DFT results

With r2SCAN, we obtain for layered hexagonal (held flat) Ga0.75Sc0.25N with La on 8.33% of the cation sites (stress-free, one quasi-random Ga32Sc12La4N48 cell) (remark: not checked against measurements) an a lattice parameter of 3.494 Å and a c-axis lattice parameter of 4.717 Å. Calculations on polar orthorhombic (Pca21) HfO2 ((101) film at +3% biaxial strain) with r2SCAN (remark: not checked against measurements) yield an a lattice parameter of 5.278 Å, a cell length b of 5.181 Å and a c-axis lattice parameter of 5.066 Å.